| Formula | Space group | System | Functional | Remark | Result |
|---|---|---|---|---|---|
| cubic CoFe3N4 | No. 215 | - | AM05 | - | mean density of states in a window of roughly ±0.2 eV centred on EF 0.521 states/eV per atom |
| AlPbTe3 | P-31m | - | PBEsol+D3 | - | mean density of states in a window of roughly ±0.2 eV centred on EF 0.632 states/eV per atom |
| In4SeS2 | R-3m | - | rVV10 | doubtful | mean density of states in a window of roughly ±0.2 eV centred on EF 0.416 states/eV per atom |
| tetragonal B2C2Lu | No. 127 | - | r2SCAN | - | mean density of states in a window of roughly ±0.2 eV centred on EF 0.159 states/eV per atom |
| NbRh2Al | Fm-3m | - | LDA | - | mean density of states in a window of roughly ±0.2 eV centred on EF 1.272 states/eV per atom; avg. Fermi velocity vF 2.137 10⁵ m/s |
| tetragonal AlRu2Ti | No. 123 | - | r2SCAN | - | mean density of states in a window of roughly ±0.2 eV centred on EF 0.598 states/eV per atom; avg. Fermi velocity vF 4.034 10⁵ m/s |
| orthorhombic CoPt2W | No. 63 | P = 6 GPa | PBEsol | - | mean density of states in a window of roughly ±0.2 eV centred on EF 0.892 states/eV per atom; spin polarization P close to the Fermi level -31.65 %; maximum local spin moment 0.380 μ_B; magneto-crystalline anisotropy energy per atom (positive values indicate an easy axis) -0.057 meV atom⁻¹; Ku -0.668 MJ/m³; orbital contribution to the magnetic moment of the most magnetic element 0.012 μ_B |
| MnRu2Sb | Fm-3m | - | r2SCAN | - | mean density of states in a window of roughly ±0.2 eV centred on EF 0.607 states/eV per atom; avg. Fermi velocity vF 3.310 10⁵ m/s; spin polarization P close to the Fermi level 88.82 %; Hill-averaged shear modulus GH 107.6 GPa; modulus of elasticity (Hill average) 276.3 GPa; elastic stiffness c11 329.3 GPa |
| tetragonal Al4MoNi5 | No. 123 | - | HSE06 | - | mean density of states in a window of roughly ±0.2 eV centred on EF 0.372 states/eV per atom |
| NiAs-type ScTe | No. 194 | shear strain of +2.25% between the [1-100] and [11-20] directions | r2SCAN | - | mean density of states in a window of roughly ±0.2 eV centred on EF 0.779 states/eV per atom; elastic strain energy 1.299 meV atom⁻¹; shear stress 0.699 GPa |
| cubic Ag7In | No. 225 | - | r2SCAN+rVV10 | doubtful: the k-mesh, or the interpolation on it, may be too coarse | mean density of states in a window of roughly ±0.2 eV centred on EF 0.189 states/eV per atom |
| monoclinic Hf2Se4Te2Zr | No. 8 | P = 2 GPa | LDA | - | mean density of states in a window of roughly ±0.2 eV centred on EF 0.200 states/eV per atom |
| tetragonal CoSi2Ti5 | No. 115 | - | PBEsol | - | mean density of states in a window of roughly ±0.2 eV centred on EF 1.245 states/eV per atom; Hill-averaged shear modulus GH 57.63 GPa; modulus of elasticity (Hill average) 153.7 GPa; elastic stiffness c11 242.4 GPa; elastic stiffness c12 116.7 GPa; elastic stiffness c13 84.94 GPa |
| orthorhombic Sn2Te | No. 63 | - | LDA | - | mean density of states in a window of roughly ±0.2 eV centred on EF 0.148 states/eV per atom |
| cubic InRh7 | No. 225 | - | WC | - | mean density of states in a window of roughly ±0.2 eV centred on EF 1.076 states/eV per atom |
| Co3Pd2Pt3 | P3m1 | - | r2SCAN+rVV10 | - | mean density of states in a window of roughly ±0.2 eV centred on EF 0.892 states/eV per atom; spin polarization P close to the Fermi level -61.27 %; maximum local spin moment 2.204 μ_B; orbital contribution to the magnetic moment of the most magnetic element 0.092 μ_B |
| Ca2HfNb3Ir4 | C222 | - | PBEsol | - | mean density of states in a window of roughly ±0.2 eV centred on EF 0.387 states/eV per atom |
| tetragonal La2Pt5Si2 | No. 123 | - | TM | - | mean density of states in a window of roughly ±0.2 eV centred on EF 0.430 states/eV per atom |
| hexagonal AgK2 | No. 191 | - | r2SCAN | - | mean density of states in a window of roughly ±0.2 eV centred on EF 0.387 states/eV per atom; avg. Fermi velocity vF 6.756 10⁵ m/s |
| cubic Al2Pd | No. 225 | - | PBEsol | - | mean density of states in a window of roughly ±0.2 eV centred on EF 0.386 states/eV per atom; avg. Fermi velocity vF 10.58 10⁵ m/s; Hill-averaged shear modulus GH 36.57 GPa; modulus of elasticity (Hill average) 99.53 GPa; elastic stiffness c11 161.2 GPa; elastic stiffness c12 98.28 GPa |
| Ba2IrRuIn4 | Amm2 | - | BLYP | - | mean density of states in a window of roughly ±0.2 eV centred on EF 0.643 states/eV per atom |
| orthorhombic Al5Co2CuNiRu | No. 38 | - | SOGGA | - | mean density of states in a window of roughly ±0.2 eV centred on EF 0.405 states/eV per atom |
| hexagonal SnTe2 | No. 186 | under biaxial strain of -3% in the (0001) plane | rev-vdW-DF2 | doubtful: it relaxed to a cell whose proportions differ from the given one's by over 8% | mean density of states in a window of roughly ±0.2 eV centred on EF 0.585 states/eV per atom; elastic strain energy 9.914 meV atom⁻¹; ⟨σ∥⟩ (tension positive) -1.696 GPa |
| MnAu2Ag6 | P-1 | - | HSE06 | - | mean density of states in a window of roughly ±0.2 eV centred on EF 0.262 states/eV per atom; spin polarization P close to the Fermi level -5.82 %; maximum local spin moment 4.630 μ_B |